rSCAN run on CsRbCd2Br6 (space group Fm-3m) (remark: doubtful: it includes the strain energy of another functional's geometry) finished: alloy formation enthalpy from the Pm-3m parent compounds CsCdBr3 and RbCdBr3 = 0.289 meV per atom